Simulation summary

Formula; Symmetry; Method; Density [g/cm³]; Energy above competing phases [meV/atom]; measured
TiO2; C2/m; DFT (PBEsol); 3.43; 44; TiO2 (tetragonal): density = 4.24 g/cm³ (X-ray)